rhombohedral Fe5NiO8 (R-3m), +1.5% (10-10) biaxial strain, out-of-plane dimension fixed by GGA-PBE (remark: not the ground state; doubtful) => mean nearest-neighbour distance 1.946 Å, minimum first-shell distance around Fe 1.919 Å, longest center-to-vertex distance in the Fe coordination polyhedron 2.038 Å